First-principles data

MgRuO$_4$ [#30], (001) plane strained biaxially by -0.8% | r²SCAN (remark: without LO-TO splitting) | highest optical phonon frequency at Γ 723 cm-1
ZrIrCu [#63], 20 GPa | GGA-PBEsol (remark: without LO-TO splitting) | highest optical phonon frequency at Γ 282 cm-1
ZrSi$_2$CGe$_2$ [#44], (100) plane strained biaxially by +1.5% | r²SCAN (remark: without LO-TO splitting) | highest optical phonon frequency at Γ 803 cm-1
HgF$_2$ [#62] | PET-OMAD-S+D3(BJ) (machine-learned potential) (remark: without LO-TO splitting) | highest optical phonon frequency at Γ 375 cm-1